Calculations on MgZnCdSe3 (space group P21) with HSE06 (remark: doubtful: it includes the strain energy of another functional's geometry) yield a mixing energy relative to MgZn2Se3 and MgCd2Se3 in the Cmc21 structure of 1.604 meV atom⁻¹.